DFT results

At the DFT (PBEsol) level, cubic Cd4Te3Se (No. 215) shows a ρ of 5.777 g cm⁻³, a mean distance to the closest neighbouring atom of 2.721 Å, a lattice constant a of 6.399 Å, an average bond length from Te to its 4 closest atoms of 2.805 Å and an average bond length from Se to its 4 closest atoms of 2.671 Å.
At the DFT (PBEsol) level, rhombohedral ScAlN2 (No. 160) shows a ρ of 3.365 g cm⁻³, a mean distance to the closest neighbouring atom of 1.958 Å, a lattice constant a of 3.247 Å, a unit-cell edge length c of 32.42 Å and an average distance from the Sc site to its 4 nearest neighbors of 2.058 Å.
At the r2SCAN+D3(BJ) level, monoclinic SnPtS3Te (No. 8) shows a ρ of 6.510 g cm⁻³, a mean distance to the closest neighbouring atom of 2.550 Å and an average bond length from Te to its 3 closest atoms of 2.604 Å.
According to DFT (r2SCAN), monoclinic CuAgCdSnS2Te2 (No. 5) has a ρ of 5.528 g cm⁻³, a mean distance to the closest neighbouring atom of 2.469 Å, a lattice constant a of 8.472 Å, a b of 11.82 Å, a unit-cell edge length c of 5.997 Å and a β (conventional cell) of 133.8 °.
According to DFT (r2SCAN), cubic MnRh2Al (No. 225) has a ρ of 8.810 g cm⁻³, a mean distance to the closest neighbouring atom of 2.602 Å, a lattice constant a of 6.009 Å and an average distance from the Rh site to its 8 nearest neighbors of 2.602 Å. In the lab, MnRh2Al (Fm-3m) shows a = 6.022 Å (L2_1 Heusler).
According to DFT (r2SCAN), orthorhombic Ta3In (No. 65) has a ρ of 14.50 g cm⁻³, a mean distance to the closest neighbouring atom of 2.849 Å, a lattice constant a of 3.411 Å, a b of 4.707 Å, a unit-cell edge length c of 9.382 Å and a shortest In–X distance (X any atom) of 2.906 Å.
At the DFT (r2SCAN) level, tetragonal AlZrIn6 (No. 123) shows a ρ of 7.323 g cm⁻³, a mean distance to the closest neighbouring atom of 3.144 Å, a lattice constant a of 6.511 Å, a unit-cell edge length c of 4.317 Å and an average distance from the Al site to its 12 nearest neighbors of 3.173 Å.
According to DFT (r2SCAN), orthorhombic Hf2MoN (No. 71) has a ρ of 12.04 g cm⁻³, a mean distance to the closest neighbouring atom of 2.125 Å, a lattice constant a of 3.280 Å, a b of 3.998 Å, a unit-cell edge length c of 9.820 Å and an average distance from the Mo site to its 2 nearest neighbors of 1.999 Å.
At the DFT (r2SCAN) level, WO2 (P21/c) shows a ρ of 12.02 g cm⁻³, a mean distance to the closest neighbouring atom of 2.024 Å, a lattice constant a of 4.798 Å, a b of 4.524 Å, a unit-cell edge length c of 5.705 Å and a β (conventional cell) of 105.7 °. In the lab, WO2 (P21/c) shows a density of 10.82 g/cm³ (monoclinic, X-ray density) and a = 4.86, c = 2.77 Å (distorted rutile, rutile-type tetragonal cell of distorted structure, on the paper's own axes).
According to DFT (r2SCAN), MgCdZnSe3 (Cm) has a ρ of 4.702 g cm⁻³, a mean distance to the closest neighbouring atom of 2.509 Å, a lattice constant a of 13.87 Å, a b of 4.168 Å, a unit-cell edge length c of 5.930 Å and a β (conventional cell) of 115.3 °.
According to DFT (r2SCAN), SrCaPI (R3m) has a ρ of 3.670 g cm⁻³, a mean distance to the closest neighbouring atom of 3.052 Å, a lattice constant a of 4.418 Å, a unit-cell edge length c of 22.93 Å and an average distance from the P site to its 6 nearest neighbors of 2.944 Å.
At the DFT (r2SCAN) level, orthorhombic Nb2RuCu (No. 65) shows a ρ of 9.483 g cm⁻³, a mean distance to the closest neighbouring atom of 2.752 Å, a lattice constant a of 5.554 Å, a b of 7.374 Å, a unit-cell edge length c of 2.996 Å and an average distance from the Nb site to its 12 nearest neighbors of 2.797 Å.